compound	case	method	remark	result
bare Re(0001) surface	ordered monolayer of the thiol C10H5F17S (R-SH → RS* + ½ H2, R = 1H,1H,2H,2H-perfluorodecyl), molecular coverage 2.54 nm⁻², 1 per periodic cell	BEEF-vdW on rev-vdW-DF2 geometries	this kind of calculation missed its lab check; such changes were mostly too negative	change in work function on coating -0.61 eV
bare Pt(111) surface	ordered monolayer of the phosphonic acid C7H9O3P (R-PO(OH)2 → RPO3H* + ½ H2, R = benzyl), molecular coverage 3.75 nm⁻², 1 per periodic cell	rev-vdW-DF2	this kind of calculation missed its lab check; such changes were mostly too negative; includes a rearrangement of the surface	change in work function on coating -2.00 eV
bare Au(111) surface	ordered monolayer of the alcohol C10H5F17O (R-OH → RO* + ½ H2, R = 1H,1H,2H,2H-perfluorodecyl), molecular coverage 3.43 nm⁻², 1 per periodic cell	optB88-vdW on rev-vdW-DF2 geometries	this kind of calculation missed its lab check; such changes were mostly too negative; noisy by about 0.05 eV; without the herringbone reconstruction	change in work function on coating 1.00 eV
bare Al(111) surface	ordered monolayer of the thiol C8H18S (R-SH → RS* + ½ H2, R = octyl), molecular coverage 4.84 nm⁻², 1 per periodic cell	r2SCAN+rVV10 on rev-vdW-DF2 geometries	this kind of calculation missed its lab check; such changes were mostly too negative; a thicker slab binds a little more weakly	change in work function on coating -0.95 eV
hydroxylated rutile SnO2(110), with 4.7 terminal OH and 4.7 bridging OH per nm²	ordered monolayer of the aminosilane C12H29NSi (O-H* + R-SiMe2(NMe2) → O-SiMe2R* + HNMe2, R = octyl), molecular coverage 3.11 nm⁻², 2 per periodic cell	r2SCAN+rVV10 on rev-vdW-DF2 geometries	this kind of calculation missed its lab check; sensitive to the slab's thickness; such changes were mostly too negative	change in work function on coating (the step in the vacuum level, with no band bending) -0.36 eV
bare Rh(111)	ordered monolayer of the phosphonic acid C8H19O3P (R-PO(OH)2 → RPO3* + H2, R = octyl), 4.02 molecules per nm², 1 per cell	rev-vdW-DF2	this kind of calculation missed its lab check; such changes were mostly too negative	change in work function on coating -1.07 eV
bare β-Mo2N(001)	ordered monolayer of the amine C8H19N (R-NH2 → RNH2*, R = octyl), 3.69 molecules per nm², 2 per cell	BEEF-vdW on rev-vdW-DF2 geometries	this kind of calculation missed its lab check; r2SCAN+rVV10's magnetism here may be an artefact; such changes were mostly too negative	change in work function on coating -2.08 eV
bare NiAl(110)	ordered monolayer of the amine C6H7N (R-NH2 → RNH2*, R = phenyl), 3.46 molecules per nm², 2 per cell	r2SCAN+rVV10 on rev-vdW-DF2 geometries	this kind of calculation missed its lab check; such changes were mostly too negative	change in work function on coating -2.04 eV
bare m-HfO₂(001) surface	ordered monolayer of the carboxylic acid C7H5F9O2 (R-COOH → RCOO* + H*, R = 1H,1H,2H,2H-perfluorohexyl, H* on a surface anion), molecular coverage 1.9 nm⁻², 1 per periodic cell	rev-vdW-DF2	this kind of calculation missed its lab check; such changes were mostly too negative; the surface may rebuild to a lower form; includes a rearrangement of the surface	change in work function on coating (the step in the vacuum level, with no band bending) -0.25 eV
clean RuAl(110)	ordered monolayer of the sulfonic acid C8H18O3S (R-SO3H → RSO3* + ½ H2, R = octyl), molecular coverage 3.99 nm⁻², 1 per periodic cell	r2SCAN+rVV10 on rev-vdW-DF2 geometries	this kind of calculation missed its lab check; r2SCAN+rVV10's magnetism here may be an artefact; such changes were mostly too negative	change in work function on coating -0.59 eV
bare Co(0001) surface	ordered monolayer of the carboxylic acid C12H22O2 (R-COOH → RCOO* + ½ H2, R = undec-10-enyl), molecular coverage 4.76 nm⁻², 1 per periodic cell	BEEF-vdW on rev-vdW-DF2 geometries	this kind of calculation missed its lab check; such changes were mostly too negative	change in work function on coating -1.03 eV
pristine Ta-terminated θ-TaN (0001) surface	ordered monolayer of the thiol C4H10S (R-SH → RS* + ½ H2, R = butyl), molecular coverage 3.84 nm⁻², 2 per periodic cell	r2SCAN+rVV10 on rev-vdW-DF2 geometries	this kind of calculation missed its lab check; such changes were mostly too negative	change in work function on coating -2.01 eV